Calculated properties

compound & space group & theory & theoretical bandgap [eV] & experiment \\
\hline
Ir2NiZn & P4/mmm & r2SCAN & 0.00 & - \\
As3Cd2Cl & C2/c & r²SCAN+rVV10 & 1.13 & - \\
N2STh2 & P-3m1 & HSE06 & 2.40 & - \\
Al2O7Sc2Zn & Pm & r2SCAN & 4.18 & - \\
Sc2Ir3Ge & P63/mmc & r2SCAN & 0.00 & - \\
O2SbTl & P2/c & HSE06 & 1.66 & - \\
Cd2K2O3 & P21/c & HSE06 & 1.93 & - \\
Cl3Na7O2 & I4/mmm & an optimally tuned hybrid & 5.24 & - \\
HILi2O & Pnma & DD-r²SCANH with spin-orbit coupling & 6.90 & - \\
β-lithium metatitanate & - & DD-r²SCANH & 5.63 & - \\
SrHgO2 & R-3m & HSE06 & 3.97 & - \\
Cs3F7Hg2 & I4/mmm & HSE06 & 3.09 & - \\
AlSb (aluminium antimonide) & - & HSE06 & 1.76 & band gap = 1.6 eV (300 K) \\
ordered Mg0.5Zn0.5Te & I-42d & HSE06 & 2.77 & - \\
BaLa4InN4 & Cmmm & PBE & 0.00 & - \\
SrCl2·2H2O & C2/c & DD-r²SCANH with spin-orbit coupling & 8.67 & - \\